Compound & Space group & Theory & Average distance d_avg from As to the 2 nearest atoms [Å] & Average distance d_avg from Sb to the 2 nearest atoms [Å] \\
\hline
BaSbAsP & Cm & HSE06 & 2.480 & 2.576 \\